Crystal & Space group & System & Method & Calculated energy band gap [eV] \\
\hline
titanium niobium carbide TiNbC₂ & #123 & under an applied pressure of 4.5 GPa & DFT (LDA) & 0.0 \\